AgCuSb2Te2S2 (Pm)
functional: vdW-DF3-opt2
magnetic moment: 0.00 μB per atom

CaCoCrVSe6 (C2)
functional: r²SCAN
density: 4.90 g/cm³
energy above competing phases: 86 meV/atom
cohesive energy: 3.96 eV/atom

Mg2ZnSeS2 (Cmc21)
functional: HSE06
calculated band gap: 3.81 eV

Ca3SiSe5 (P-1)
functional: r²SCAN
volume: 28.4 Å³ per atom

PdAl2O4 (palladium aluminate) (P2_1/c)
functional: r2SCAN+rVV10
density: 5.47 g/cm³
energy above competing phases: 60 meV/atom
cohesive energy: 5.85 eV/atom
states at Fermi level: 0.03 per eV per atom

FeIn2Se3S (P21/c)
functional: r2SCAN+rVV10
largest atomic moment: 2.88 μB
magnetisation: 0.00 T
lead of parallel spins over the best other order: -363 meV per magnetic atom

LaCo2Ni3 (Pmma), double counting: fixed, bands: r2scan, kelvin: 600
functional: r2SCAN+DMFT at 600 K with a fixed double counting, paramagnetic
paramagnet's gap by DMFT: 0.0 eV
paramagnet's largest lasting local moment along one axis by DMFT: 0.78 μB
largest instantaneous local moment along one axis by DMFT: 1.54 μB

Bi2UO6 (bismuth uranate) (Immm), (101) surface plane
functional: r²SCAN
remark: perhaps lowered by a distortion
surface energy: 0.44 J/m²